Formula  Case  Method  Remark  Result
hydroxylated m-HfO₂(-111) termination (per nm²: 2.3 terminal OH, 2.3 μ-OH, 2.3 H₂O)  Cl atom (in Cl3Si; bonded to Si, and to Hf of the surface; one of 2 alike) of reacted SiCl4 (split into Cl3Si (on Hf and O) and Cl (with no bond to the surface)), coverage 0.76 per nm²  r2SCAN+rVV10  other products may be lower  bond length d(Cl-Si) 2.20 Å; adsorbate–substrate bond distance d(Cl–Hf) 2.73 Å; z coordinate relative to the highest non-hydrogen atom of the slab without adsorbate 0.5 Å
pristine Si₀.₅Ge₀.₅(100) with buckled dimers in a p(2×2) arrangement  Cl atom (in ClH2Si; bonded to Si) of reacted SiH2Cl2 (split into ClH2Si (on Ge) and Cl (on Si)), coverage 0.82 per nm²  r2SCAN+rVV10  one random arrangement of the alloy; other products may be lower  bond length d(Cl-Si) 2.08 Å; z coordinate relative to the highest non-hydrogen atom of the slab without adsorbate 1.5 Å
bare CoSi2(111), ending in a Si-Co-Si trilayer  Cl atom (bonded to Si of the surface; one of 2 alike) of reacted NbCl5 (split into Cl3Nb (on Co and Si) and 2 × Cl (on Si)), coverage 0.91 per nm²  r2SCAN+rVV10  other products may be lower  adsorbate–substrate bond distance d(Cl–Si) 2.07 Å; z coordinate relative to the highest non-hydrogen atom of the slab without adsorbate 2.0 Å